reaction ScCl3* + Si* → ScCl2* + SiCl* on Sc/Si-terminated ScSi(010) (axes c < a < b); harmonic transition-state theory on optB88-vdW//rev-vdW-DF2 (remark: the same calculation in rev-vdW-DF2 missed its lab check on barriers; close to its periodic image, so may depend on the cell's size); log10(kf/s⁻¹) at 200 °C, per site at unit coverages: -14.5; log10(kf/s⁻¹) at 300 °C, per site at unit coverages: -9.7; log10(kf/s⁻¹) at 400 °C, per site at unit coverages: -6.3
gas-phase ligand exchange between ZrF4 and BCl3 to form ZrClF3 and BCl2F; ωB97M-V//ωB97X-D3(BJ) (remark: not checked against measurements); enthalpy of the singlet transition state for step 2 of 2 relative to the separated reactants at 298 K: -41.8 kJ/mol
α-cristobalite SiO2(101) surface with 4.9 single silanol groups per nm², Si atom (in C6H18Cl2GeSbSi2; bonded to 3 C and Sb; one of 2 alike) of the adsorbed product of the step O-GeCl3* + Sb(SiMe3)3 → O-GeCl2(Sb(SiMe3)2)* + SiMe3Cl (earlier: GeCl4 binds at O-H and loses Cl as HCl), areal coverage of 0.61 per square nanometer; r²SCAN ΔSCF on r²SCAN+rVV10 geometries (remark: its lab check passed, but had no case like this; the product may have lower forms); Si 2p3/2 XPS shift due to initial-state effects, measured from the substrate's own peak: -1.86 eV
a-InZnO (In:Zn = 1:3), Zn atom (with a share of the trapped electrons; neighbours O at 1.93 and 2.05 Å; nearest metal Zn at 2.37 Å; 1.65 Å from the defect) at an O vacancy with one H 3.2 Å away (charge -1; as H on metal; the missing O was bonded to 4 Zn; the metals nearest to the vacant site are Zn at 1.5 Å, Zn at 1.6 Å, Zn at 2.0 Å, Zn at 2.7 Å and Zn at 3.2 Å); LAK ΔSCF on r²SCAN geometries (remark: not checked against measurements; a learned potential made the glass; it may ionize in a larger cell; metals trap two of the electrons, and in HSE06 such forms are almost never as stable as charge +1; without the cell's charged background, about 0.2 eV higher per unit of positive charge); Zn 2p chemical shift in binding energy, referenced to the average of all Zn sites in the defect-free film: 0.24 eV
Ga1 N1, arsenic–beryllium defect pair (As_N–Be_Ga), charge 0, spin 1/2, about Cs symmetry, nucleus: Ga with 4 N at 1.97 to 1.98 Å, 3.14 Å from the atom with the most spin; HSE (remark: the isotropic part lacks core polarization); ⁶⁹Ga isotropic hyperfine coupling: -14.7 MHz; b(⁶⁹Ga) (axial hf term, A∥ = a + 2b): 0.92 MHz
4H-SiC [P63mc], F on C's site, 4H polytype, hexagonal (h) C site, neutral, 1 unpaired electron, F relaxed off the site; HSE06 (partly with r²SCAN force constants) + T-matrix (remark: not checked against measurements; leaves out scattering by the defect's spin or reorientation; from a small supercell, whose images affect the defect strongly; rough, as a distortion around the defect is nearly unstable); lowest phonon scattering resonance frequency (sharp or broad) from phase-shift analysis: 3.8 THz
stibnite Sb2S3, magnesium interstitial (Mg_i); r²SCAN+rVV10 with HSE06 band edges (remark: a further charge may be stable; a lower state may be missing); maximum stable charge state: 2 e; q_min (lowest stable charge state): 0.00 e
O2_i molecule in a-In-Ga-Zn-O at an In:Ga:Zn atomic ratio of 2:1:3; DD-PBE0 (remark: a learned potential made the glass; not checked against measurements, and a related check on crystals missed); standard deviation of the defect transition level between charge states 0 and -1 across sites neighbouring voids: 0.30 eV; standard deviation of the defect transition level between charge states -1 and -2 across sites neighbouring voids: 0.34 eV
gaseous Hf2(acac)2(OiPr)6 in the saturated vapor over solid Hf2(acac)2(OiPr)6, molecular crystal (hypothetical), prototype: Zr analogue, space group: P-1, f.u. per primitive cell: 1; PBE0-D4//rev-vdW-DF2 (remark: the same calculation in rev-vdW-DF2 missed its lab check on differences between like compounds; melting and decomposition are ignored; this method overstates metal-organics' vapor pressures, on average over tenfold); gas-phase mole fraction at the 1 Torr saturation temperature: 1
bare Rh(111), Cl atom (in Cl4Nb; bonded to Nb) of reacted NbCl5 (split into Cl4Nb (on Rh) and Cl (on Rh)), coverage 1.01 per nm²; PBEsol ΔSCF on r²SCAN+rVV10 geometries (remark: not checked against measurements; other products may be lower); ΔEB(Cl 2p3/2) + Φ(adsorbate-free surface), relative to the average over 5 Cl bonded to Nb in gaseous NbCl5: -2.49 eV
a-InZnO (In:Zn = 1:5), Zn atom (bonded to 4 O; 2.72 Å from the defect) at an O vacancy holding two H (charge 0; as two H on metals; the missing O was bonded to 2 In and 2 Zn; nearest metals Zn at 1.9 Å, In at 2.2 Å, In at 2.5 Å, Zn at 2.7 Å and Zn at 3.6 Å); r²SCAN (remark: such values missed their lab check; a learned potential made the glass); zinc-67 quadrupolar coupling C_Q: -19.7 MHz; asymmetry parameter of the nuclear quadrupole interaction: 0.84
the gas-phase dissociative ionization e⁻ + Ru(CO)(PMe3) → Ru(CO)⁺ + PMe3 + 2 e⁻; CCSD(T)//ωB97X-D3(BJ) (remark: not checked against measurements; some of this molecule's thresholds have a large triples correction; a ground state's spin is unsure); 0 K thermochemical limit for the reaction: 9.60 eV
palladium diffusion in the Cu lattice; RPBE (remark: the same calculation in r2SCAN missed its lab check); activation enthalpy of diffusion, including any defect formation enthalpy: 1.82 eV
cubic As1 In4 P3 [No. 215], substitutional iodine impurity at the phosphorus site (I_P), ordered alloy, under the most favorable growth conditions for the defect, Δμ_I = -1.06 eV and Δμ_P = -0.7 eV relative to the elemental phases; r²SCAN+rVV10 with HSE06 band edges (remark: not converged with the cell's size; not checked against measurements); defect formation energy of the +2 charge state for EF at the valence band edge: -0.28 eV; formation energy with the Fermi level at midgap: 0.87 eV
hexagonal N1 V1 [No. 187], sodium diffusion by exchange with a vacancy, replacing vanadium, with a vanadium-site vacancy as its partner; r²SCAN (remark: a structure wasn't relaxed in its final electronic state); QTAIM (Bader) net atomic charge of Na at the saddle point: 0.80 e; m_Na at the TS: 0.03 Bohr magnetons; saddle-point relaxation volume: 5.0 Å^3; minimum Na-N distance at the transition state: 2.13 angstrom; minimum Na-V distance at the transition state: 2.61 angstrom
amorphous Ga-Zn oxide (Ga:Zn = 2:1), O atom (bonded to 2 Ga and 1 Zn; 2.78 Å from the defect) at interstitial H (charge -1; as a hydroxyl; nearest metals Ga at 2.5 Å, Zn at 2.6 Å, Ga at 2.7 Å, Zn at 2.7 Å and Zn at 2.9 Å); LAK on r²SCAN geometries (remark: such values missed their lab check; a learned potential made the glass; metals trap two of the electrons; includes a lasting rearrangement of the glass); ¹⁷O NMR quadrupolar coupling parameter C_Q: 5.54 MHz